monoclinic C14H20CuF12N2O2 [P2/c, no. 13], pressure: 1.5 GPa by rVV10 (remark: without LO-TO splitting) -> highest Γ-point phonon frequency 3364 cm-1
orthorhombic Ga4AlInN6 [Cmmm, no. 65] by r2SCAN (remark: without LO-TO splitting) -> highest Γ-point phonon frequency 701 cm-1
tetragonal Sc4ZrAg5 [P4/mmm, no. 123] by PBEsol (remark: without LO-TO splitting) -> highest Γ-point phonon frequency 218 cm-1
triclinic C12H24As2Te2 [P-1, no. 2] by PET-OMAD-S+D3(BJ) (machine-learned potential) (remark: without LO-TO splitting) -> highest Γ-point phonon frequency 3029 cm-1